DFT results

ScNbMoGa [P4mm] was studied in PBEsol, where its E_f equals -0.28 eV atom⁻¹.
Ag₃ZnAl₆ [P3̄m1] was studied in HSE06 (remark: doubtful: it includes the strain energy of another functional's geometry), where its E_f equals -0.01 eV atom⁻¹.
ScFeO₃ [R3̄c] was studied in PBEsol (remark: doubtful), where its E_f equals -2.32 eV atom⁻¹.
Within PBEsol+SOC, ordered Ti₀.₂₅Hf₀.₂₅Zr₀.₅ [P4/mmm] is found to have an E_f of 0.07 eV atom⁻¹.
Within HSE06, KLu₂FeS₆ [R3̄] is found to have an E_f of -1.18 eV atom⁻¹.
Ti₂S [P3̄m1] was studied in HSE06 (remark: doubtful: it includes the strain energy of another functional's geometry), where its E_f equals -1.04 eV atom⁻¹.
TaTi₂N₃ [R32] was studied in optB88-vdW, where its E_f equals -1.52 eV atom⁻¹.
Within LDA, BaSrSc₂Se₆ [Cm] (remark: doubtful: it includes the strain energy of another functional's geometry) is found to have an E_f of -1.60 eV atom⁻¹.
Within vdW-DF-C09, Ba₄Pt [Pm3̄m] is found to have an E_f of -0.22 eV atom⁻¹.
Within PBEsol, WMnCoGa [I4/mmm] is found to have an E_f of -0.11 eV atom⁻¹.
LuSnSbO6 [P312] was studied in SevenNet-0 (machine-learned potential), where its E_f equals -2.19 eV atom⁻¹.
Within MS-PBEl, VWSe2Te2 [P3m1] (remark: doubtful: it includes the strain energy of another functional's geometry) is found to have an E_f of -0.39 eV atom⁻¹.